First-principles data

compound & symmetry & case & functional & remark & result \\
\hline
SiC & P6$_3$mc & B on Si's site at the threading edge (a-type) dislocation, 4H polytype, Burgers vector 1/3⟨11-20⟩, line along [0001], glide plane (1-100), lowest core structure found, one defect per 10.1 Å of line & r²SCAN & this method missed its lab check in Si; the core shifts or is rebuilt, so it depends on the defects' spacing; may not be converged with the cell's size; a better reconstructed core would probably bind less & dislocation binding energy of the defect with charge -1, positive if attractive 2.35 eV; dislocation binding energy of the defect with charge 0, positive if attractive 3.33 eV \\
GaAs & F-43m & Sb on As's site at the As core of the 30° Shockley partial, Burgers vector 1/6⟨112⟩, line along ⟨110⟩, glide plane (111), core structure: glide set, with its core atoms paired along the line, one defect per 16.0 Å of line & r²SCAN & this method missed its lab check in Si & dislocation binding energy of the defect with charge 0, positive if attractive 0.24 eV \\
Si & Fd$\bar{3}$m & interstitial Ga at the 30° Shockley partial, Burgers vector 1/6⟨112⟩, line along ⟨110⟩, glide plane (111), core structure: glide set, with its core atoms paired along the line, one defect per 15.4 Å of line & HSE06 on r2SCAN geometries & the same calculation in r2SCAN missed its lab check & defect–dislocation interaction energy, attraction counted as positive, Fermi energy 0.16 eV above the valence band edge 1.60 eV; defect–dislocation interaction energy, attraction counted as positive, Fermi energy 1.11 eV above the valence band edge 1.76 eV \\
GaP & F$\bar{4}$3m & Si on P's site at the P core of the perfect 60° dislocation, Burgers vector 1/2⟨110⟩, line along ⟨110⟩, glide plane (111), core structure: glide set, with a 5/7 ring and a single period, one defect per 15.4 Å of line & r²SCAN & this method missed its lab check in Si; includes the potential of a charged line, which depends on the cell & binding energy to the dislocation (positive = attractive) for a mid-gap Fermi level, charge state +1 at the core and -1 in the bulk 0.80 eV; dislocation binding energy of the defect with charge -1, positive if attractive 0.34 eV \\
Ge & Fd$\bar{3}$m & Ge vacancy at the 90° Shockley partial, Burgers vector 1/6⟨112⟩, line along ⟨110⟩, glide plane (111), core structure: glide set, with the single-period reconstruction, one defect per 16.1 Å of line & r²SCAN & this method missed its lab check in Si; may include the metastable core's own relaxation & defect–dislocation interaction energy, attraction counted as positive, Fermi energy 0.02 eV above the valence band edge 1.95 eV; defect–dislocation interaction energy, attraction counted as positive, Fermi energy 0.25 eV above the valence band edge 1.85 eV \\
AlN & P6$_3$mc & interstitial Ni at the threading screw (c-type) dislocation, Burgers vector [0001], line along [0001], lowest core structure found, one defect per 10.0 Å of line & r²SCAN & this method missed its lab check in Si & defect–dislocation interaction energy, attraction counted as positive, Fermi energy 1.18 eV above the valence band edge 5.38 eV; defect–dislocation interaction energy, attraction counted as positive, Fermi energy 3.33 eV above the valence band edge 6.35 eV \\
InP & F$\bar{4}$3m & interstitial Cu at the In core of the 90° Shockley partial, Burgers vector 1/6⟨112⟩, line along ⟨110⟩, glide plane (111), core structure: glide set, with the double-period reconstruction, one defect per 16.7 Å of line & r²SCAN & this method missed its lab check in Si; includes the potential of a charged line, which depends on the cell & dislocation binding energy of the defect with charge +1, positive if attractive 0.84 eV \\